Computed values

Within HSE06 on r2SCAN+rVV10 geometries, a free-standing (101)-cut membrane of rutile-structured TiO2 (P42/mnm) comprising 5 cationic layers (bare) (remark: not checked against measurements; these methods wrongly put other TiO2 phases below rutile) is found to have a total energy referenced to the bulk rutile structure (space group P42/mnm) of 365.0 meV per cation.